- orthorhombic CN2Zr4 (Imma): r2SCAN theoretical density 6.752 g/cm^3, average nearest-neighbour interatomic distance 2.276 Å, a 6.580 Å, lattice parameter b 9.212 Å, cell parameter along the c axis 6.571 Å, average distance from N to its 6 nearest neighbors 2.291 Å